| compound | space group | case | method | remark | result |
|---|---|---|---|---|---|
| KFr₃Br₄ | Cmmm | -1.5% [010] uniaxial strain | v2-sregTM | doubtful | directional harmonic mean hole mass ⟨1/mh*⟩⁻¹ 1.405 m₀ |
| As2S2Se | R-3m | - | SOGGA | - | directional harmonic mean hole mass ⟨1/mh*⟩⁻¹ 0.563 m₀ |
| Al₂Se₃S₂ | Cm | -2% [010] uniaxial strain | optB88-vdW | doubtful | directional harmonic mean hole mass ⟨1/mh*⟩⁻¹ 1.956 m₀ |
| Ba₃SSe₂ | Immm | applied [001]–[100] shear of +4.5% | DFT-PBEsol | - | directional harmonic mean hole mass ⟨1/mh*⟩⁻¹ 0.483 m₀; energy relative to the unstrained structure 8.906 meV/atom; stress in shear 1.866 GPa |